First-principles data

InGaZnO4 in the amorphous phase, Zn atom (neighbours O at 1.97, 1.98, 2.05, 2.25 and 2.29 Å; nearest metal Ga at 2.92 Å), non-defective cell, melt-quench realization 4 by r²SCAN (remark: not checked against measurements; a learned potential made the glass) -> initial-state ΔBE(Zn 1s) vs. the Zn mean in the defect-free film 0.12 eV